Compound & Space group & Case & Theory & Remark & Result \\
\hline
Al$_{3}$InAs$_{4}$ & No. 215 & Re$_\text{In}$ center, atomically ordered alloy & DD-RSH-CAM & - & lowest stable charge -1 e \\
rutile GeO$_{2}$ & - & Y$_\text{Ge}$ center, spin-polarized, total moment 1 μB at charge state 0 and 0 μB at charge state -1 & HSE06 & - & transition level above valence band (0/-1) 0.34 eV; transition level below conduction band (0/-1) 3.43 eV \\
tetragonal rutile SnO$_{2}$ & - & In$_\text{Sn}$-Nb$_\text{Sn}$ complex, charge +1, spin 1/2, about Cs symmetry, nucleus: Sn with 6 O at 2.01 to 2.18 Å, 2.18 Å from the atom with the most spin & r²SCAN on HSE06 geometries & the isotropic part lacks core polarization & isotropic ¹¹⁹Sn hyperfine coupling a 118 MHz; axial ¹¹⁹Sn hyperfine coupling b (A∥ = a + 2b) 4.82 MHz \\
TaN & No. 187 & freestanding 0.72 nm (0001) film, 5-atomic-layer slab, Ta termination on both surfaces, ordered F overlayer adsorbed on the upper one at a coverage of 6.7 atoms/nm², 300 K, current ∥ [1$\bar{1}$00] & PBEsol + non-self-consistent spin-orbit coupling on rescaled r²SCAN geometries & not checked against measurements; functionals differ widely on its moments & ballistic conductance per width 4.38 G₀/nm; ballistic conductance per cross-sectional area 0.472 ×10¹⁵ S/m²; ratio to the bulk's ballistic conductance per area 24.9; ratio to the bulk's conductivity (at the same constant relaxation time) 24.4; ratio to the clean film's ballistic conductance (along the same crystal direction) 0.543 \\
α-Al2O3 & R-3c & Hf on Al's site next to Mg on Al's site, in its lowest form at each charge & DD-r²SCAN & the supercell may bias an open shell's anisotropy; not checked against measurements & slope of the formation energy with tensile biaxial strain in the (001) plane (charge +1, Fermi level at the valence band top) -370 meV/%; slope of the formation energy with tensile strain under uniaxial stress along [100] (charge +1, Fermi level at the valence band top, minimum over orientations) -135 meV/%; slope of the formation energy with tensile strain under uniaxial stress along [100] (charge +1, Fermi level at the valence band top, maximum over orientations) -126 meV/% \\
the gas-phase abstraction Al(CH3)3 + NH2 → Al(CH2)(CH3)2 + NH3 & - & - & PW6B95-D3(BJ)//ωB97X-D3(BJ) & the same calculation in ωB97M-V missed its lab check on activation energies; the saddle lies below the separated products & activation enthalpy at 298 K (from separated reactants, doublet path) -37.0 kJ/mol \\
Si(001)-2×1 surface terminated by a top layer of Ge, otherwise free of adsorbates & - & reaction BCl* → B* + Cl* (decomposition of an adsorbed fragment; the group's Cl moves to a surface Ge atom that is two bonds from its site) bridging the two atoms of one dimer (Ge and Ge), periodic cell with a 2.36 nm² cross section & HSE06-D3(BJ)//r²SCAN+rVV10 & a state with two lone dangling bonds may have a lower, spin-polarized form; its k-points omit Γ, so the gap may be too wide; the reference surface isn't in its lowest form & calculated gap of the thin slab with its surface states (with the products adsorbed) 1.25 eV \\
amorphous 3:1:2 indium-gallium-zinc oxide & - & In atom (bonded to 6 O; 3.72 Å from the defect) at interstitial H (charge -1; as a hydroxyl; nearest metals Zn at 2.6 Å, In at 2.8 Å, Ga at 2.8 Å, In at 2.8 Å and Zn at 2.9 Å) & LAK on r²SCAN geometries & such values missed their lab check, which had only other elements; a learned potential made the glass; it may ionize in a larger cell; metals trap two of the electrons, and in HSE06 such forms are almost never as stable as charge +1 & quadrupole coupling C_Q of ¹¹⁵In 188 MHz \\
adsorbate-free W(110) & - & surface W atom (bonded to H and 10 W; level with the adsorbate-free surface's top heavy atom; one of 2 alike) beside the adsorbed product of the step NH3 → NH2* + H* (NH3 dissociates at a bond to H), areal coverage of 0.88 per square nanometer & r²SCAN ΔSCF on r²SCAN+rVV10 geometries & its lab check passed, but had no case like this; the product may have lower forms & core-level W 4f7/2 binding energy (from the Fermi level, calibrated to one measured line) 31.17 eV; core-level W 4f7/2 binding-energy shift (relative to the substrate's own line) -0.22 eV; initial-state part of the W 4f7/2 shift (relative to the substrate's own line) -0.07 eV; final-state (screening) part of the W 4f7/2 shift (relative to the substrate's own line) -0.15 eV \\
amorphous 3:2:1 indium-gallium-zinc oxide & - & O atom (bonded to 3 In and 1 Ga; 2.82 Å from the defect) at interstitial H (charge -1; as H on metal; nearest metals Ga at 1.5 Å, In at 2.3 Å, Ga at 3.4 Å, Ga at 3.7 Å and Zn at 3.8 Å) & r²SCAN & not checked against measurements; a learned potential made the glass; usually not the lowest form at this charge; includes a lasting rearrangement of the glass; without the cell's charged background, about 0.2 eV higher per unit of positive charge; with the core hole its sign may differ & initial-state O 1s binding-energy shift (relative to its element's mean in the defect-free film) -0.11 eV; initial-state O 1s binding-energy shift (relative to the same atom without the defect) 0.00 eV \\
the aqueous cleavage of the Si-P bond of SiF3-PH2 (a cluster model of phosphorus-doped silicon) by OH⁻ & - & 3 further explicit waters, etchant at 1 mol/L, associative path & r²SCAN-D4/SMD//B3LYP-D4 & this method missed its lab check & Gibbs energy of the reactant complex relative to the separated reactants (25 °C) 27.6 kJ/mol; Gibbs energy of the first intermediate relative to the separated reactants (adduct, 25 °C) -70.2 kJ/mol; Gibbs energy of the second transition state relative to the separated reactants (Si-P breaks, 25 °C) -17.6 kJ/mol; Gibbs energy of the second intermediate relative to the separated reactants (with the bond broken and a new group on the center, 25 °C) -39.5 kJ/mol; Gibbs energy of the product complex relative to the separated reactants (25 °C) -151.2 kJ/mol \\
NH$_{3}$* dissociation to NH$_{2}$* and H* on the Ru(10$\bar{1}$5) surface at a Cp precoverage of 1.8 nm⁻² & - & simulation cell of 1.69 nm² in the surface plane & rev-vdW-DF2 & not checked against measurements & reaction energy (each species adsorbed separately) -0.70 eV \\
amorphous In-Zn-O with In:Zn = 1:2 & - & In atom (bonded to 5 O; to 6 O without the defect; 2.37 Å from the defect) at an O vacancy holding one H (charge +1; as H on metal; the missing O was bonded to 1 In and 3 Zn; nearest metals Zn at 1.9 Å, Zn at 1.9 Å, In at 2.4 Å, Zn at 2.8 Å and In at 3.0 Å) & r²SCAN & such values missed their lab check, which had only other elements; a learned potential made the glass; includes a lasting rearrangement of the glass & quadrupole coupling C_Q of ¹¹⁵In 139 MHz; field-gradient asymmetry η 0.76 \\
bare, unpassivated (110) GaAs & - & intact adsorbed Ta(NMe2)5, areal coverage of 0.74 per square nanometer & r²SCAN on r²SCAN+rVV10 geometries & - & shift of the vacuum level by the adsorbate (relative to the adsorbate-free surface) -1.15 eV \\
regular Ga-O bond near the interface of HfO$_{2}$-covered GaN(0001) & - & 0.0 Å into the GaN from interface 1, the Ga face, (0001), of GaN against HfO2, total charge 0, reaction: among the atoms of Ga-O + H2, a step that breaks O-Hf, O-Hf, Hf-O, Hf-O, Hf-H, Hf-O, O-Hf and H-H and forms O-H, O-Hf, Hf-O, O-Hf, Hf-O, Hf-O, Hf-H and Hf-O & r²SCAN+rVV10 & one path at one site in one model; a more direct path may be much lower; may include a change elsewhere in the stack; the top is that of the reactants' approach, before the bond breaks; not checked against measurements & energy of the transition state relative to the neutral site alone and H2 in the gas 0.92 eV \\
clean hexagonal La$_{2}$O$_{3}$(0001) & - & ordered monolayer of the sulfonic acid C18H38O3S (R-SO3H → RSO3* + H*, R = octadecyl, H* on a surface anion), 4.99 molecules/nm², 2 per cell & rev-vdW-DF2 & not checked against measurements; includes a rearrangement of the surface & reaction energy per molecule (from the uncoated surface and the gas, negative if favourable) -3.04 eV; reaction energy per area (from the uncoated surface and the gas, negative if favourable) -15.2 eV/nm² \\
MgZnSe$_{2}$ & P-4m2 & potassium at the zinc position, an ordered alloy, with the pure elements as reservoirs & HSE06 & a lower state may be missing; not checked against measurements & formation energy with Fermi level in mid gap 1.27 eV; most stable charge with Fermi level in mid gap -1 e; formation energy with Fermi level at valence band top (charge +1) 1.80 eV; formation energy with Fermi level at valence band top (charge 0) 2.25 eV; formation energy with Fermi level at valence band top (charge -1) 2.74 eV \\
beta-Si$_{3}$N$_{4}$ & - & Hf$_\text{Si}$-Mg$_\text{Si}$ complex, spin-polarized, total moment 1 μB at charge state -1 and 0 μB at charge state -2 & DD-r²SCAN + one-dimensional multiphonon theory with HSE06 coupling & from an extrapolated curve; other routes probably dominate; such values missed their lab check badly, and real capture can be far faster & direct multiphonon capture cross-section at 300 K (hole capture at charge -2) 3.8e-17 cm² \\
Mo(C$_{6}$H$_{6}$)$_{2}$* dissociation into Mo(C$_{6}$H$_{6}$)* and C$_{6}$H$_{6}$* on Mo(110) with 9.1 preadsorbed NH per nm² & - & simulation cell of 1.75 nm² in the surface plane & harmonic transition-state theory on optB88-vdW//rev-vdW-DF2 & the same calculation in rev-vdW-DF2 missed its lab check on clean surfaces' barriers; the layer rearranges into a higher form than its reference, and a lower one may exist; the layer has a lower arrangement that the search missed; the barrier may be too high, as the path starts above the reactants' lowest state; the saddle has no imaginary mode on a rigid slab; DFT didn't follow the whole path; may be too fast, as any rise to the separated fragments isn't counted & log10 of the forward rate constant in s⁻¹ (200 °C) 1.2; log10 of the forward rate constant in s⁻¹ (300 °C) 3.1; log10 of the forward rate constant in s⁻¹ (400 °C) 4.5 \\
Al$_{2}$O$_{3}$ on In$_{0.5}$Ga$_{0.5}$As(001) (As-term.) & - & As atom (bonded to 1 Al at 2.42 Å, 1 Ga at 2.45 Å and 1 In at 2.62 Å; 4.9 Å from the defect's centre; 0.7 Å into the In0.5Ga0.5As from the interface) at an O vacancy (charge 0; 1.0 Å into the amorphous Al2O3 from the interface) in a stack & r²SCAN ΔSCF on HSE06 geometries & atoms' shifts narrowly missed their lab check; one small model of the interface; the alloy is an ordered stand-in; includes a wider rearrangement of the stack & core-level As 3d binding-energy shift (relative to the mean line inside the In0.5Ga0.5As without the defect) -0.42 eV \\
CH$_{3}$C(CH$_{3}$)N* → CH$_{3}$C(CH$_{2}$)N* + H* step on a θ-CuAl$_{2}$(101) slab with mixed Al/Cu termination & - & - & r²SCAN+rVV10//rev-vdW-DF2 & not checked against measurements & reaction energy (each species adsorbed separately) 0.21 eV \\
rutile TiO2 & P42/mnm & Os on Ti's site, net spin 3 μB at charge +1 and 2 μB at charge 0 & HSE06 & depends on the cell's size & transition level above valence band (+1/0) 2.33 eV; transition level below conduction band (+1/0) 1.09 eV \\
interstitial O near the interface of SiO2 on Si(001) (model 3) & - & 2.4 Å into the amorphous SiO2 from interface 1, bonded to 2 Si at charge 0, bonded to 2 Si at charge -2, Fermi level at the VBM of Si, against O2 molecules & HISS & one site in one model; the defect moves or rebonds away from this site; its depth differs with its charge; not checked against measurements & formation energy (charge -1) 1.80 eV \\
tetragonal TiBaO$_{3}$ & No. 99 & Ni$_\text{Ti}$ center & DD-RSH-CAM & the perfect host is probably unstable at 0 K; this charge state isn't settled & distance from the Ni atom to its nearest neighbour, O (charge +2) 1.90 Å; displacement of the Ni atom from the lattice site (charge +2) 0.56 Å; distance from the Ni atom to its nearest neighbour, O (charge +1) 2.04 Å; displacement of the Ni atom from the lattice site (charge +1) 0.22 Å \\
adsorbate-free Pt(111) & - & surface Pt atom (bonded to 9 Pt, and to C and Co of the adsorbate; 0.3 Å above the adsorbate-free surface's top heavy atom) beside the adsorbed product of the step CoCp(CO)2 → Co(C5H5)(CO)* + CO*, areal coverage of 0.94 per square nanometer & PBEsol ΔSCF on r²SCAN+rVV10 geometries & its lab check passed, but had no case like this; not fully relaxed in its magnetic state; the product may have lower forms & core-level Pt 4f7/2 binding energy (from the Fermi level, calibrated to one measured line) 71.52 eV; core-level Pt 4f7/2 binding-energy shift (relative to the substrate's own line) 0.45 eV \\
entrance-channel complex of the gas-phase RhCl(PF₃)₂ + SiH(CH₃)₃ → RhH(PF₃)₂ + SiCl(CH₃)₃ exchange reaction & - & multiplicity = 1 & r²SCAN-D4//ωB97X-D3(BJ) & not checked against measurements & enthalpy at 298 K relative to the separated reactants -100.1 kJ/mol \\
breaking of the Mo-O bond in a cluster model of MoO$_{3}$, MoO$_{2}$(OH)-OMoO$_{2}$OH, on reaction with HF in the aqueous phase & - & 4 additional explicit water molecules, 1 M etchant, pathway in which the metal first binds the incoming group & B3LYP-D4/C-PCM & this method missed its lab check; the metal has fewer neighbors than in many solids, so may react far more easily than its film; the metal may hold too few waters; ωB97M-V's barriers on metals are below measured ones; forms with a further bridge, which can be much lower, were left out & Gibbs energy rise at 25 °C (between the two points that set ωB97M-V's barrier) 53.9 kJ/mol \\
gas-phase ion-pair formation e⁻ + Pd(MeCp)(allyl) → Pd(allyl)⁺ + MeCp⁻ + e⁻ & - & - & PBE0-D3(BJ)//ωB97X-D3(BJ) & not checked against measurements & thermochemical threshold energy at 0 K 7.85 eV \\
substitutional Ru at the Al site of the Σ5 (210)[001] symmetric tilt grain boundary in CsCl-type NiAl & - & one solute per 0.73 nm² of boundary area & r²SCAN & not checked against measurements; the host has moments that may be an artifact & Rice-Wang change in the work of separation per solute atom (negative if embrittling) (solute left where the cleavage finds it) 1.37 eV; change in the work of separation per area (solute left where the cleavage finds it) 0.30 J/m²; free-surface segregation energy from a substitutional site in bulk NiAl (negative if bound) (solute left where the cleavage finds it) 0.11 eV \\
SnS-type monolayer SiGeTe$_{2}$ with Si and Te in the upper half and Ge and Te in the lower half & - & lowest form kept from a search in a 2×2 cell, on the polar form's lattice, space group Pm & r²SCAN+rVV10 & not checked against measurements; only roughly relaxed, and may have returned to the polar or another known form & magnitude of the electrostatic potential step across it 0.19 V; thickness between its outer atomic planes 2.90 Å \\
pristine (10$\bar{1}$0) face of AlN & - & ordered monolayer of the phosphonic acid C6H2F5O3P (R-PO(OH)2 → RPO3H* + H*, R = pentafluorophenyl, H* on a surface anion) & r²SCAN+rVV10 on rev-vdW-DF2 geometries & not checked against measurements; a small difference, which magnifies errors; at one density or more, protons moved, so the layer isn't quite the equation's product; at one density or more, the molecules pull a cation off the surface, and may etch it & reaction energy per added molecule (on going from 3.24 to 4.32 per nm², negative if favourable) -3.1 eV \\
a 6-atom Mg cluster on bare Ge(100), with buckled dimers (p(2×2)) & - & lowest form found, unreacted with the surface & HSE06+D3(BJ)//r²SCAN+rVV10 & the same calculation in r2SCAN+rVV10 missed its lab check; an atom lies within the surface; a larger cell may hold a lower, longer shape; rests on an intact structure that is metastable against reacting with the surface; the flat form isn't level & binding energy per atom against isolated adatoms (positive if bound) 0.27 eV; binding energy per atom against free atoms (positive if bound) 2.03 eV; energy to split into adsorbed clusters of 4 and 2 atoms 0.63 eV \\